Calculated properties

Crystal & Method & Lattice parameter a [Å] & Lattice parameter b [Å] & c lattice constant [Å] & Crystallographic angle β [deg] & experimental value \\
\hline
distorted rutile molybdenum(IV) oxide & revPBE+D3 & 5.539 & 4.881 & 5.634 & 120.10 & a = 4.86, c = 2.79 Å (distorted rutile, rutile-type subcell of distorted form, on the paper's own axes) \\